Calculated properties

Q: What does r2SCAN give for GaN (gallium mononitride) (space group P6$_3$mc) (wurtzite-type, sheared along [$\bar{1}$$\bar{1}$23] on (11$\bar{2}$2) with the remaining stresses relaxed to zero)?
A: The d$_{min}$(Ga–N) at peak stress (neighbor pairs of the unstrained lattice) is 1.91 Å and the largest separation of initially neighbouring gallium and nitrogen atoms at the highest stress reached is 2.04 Å.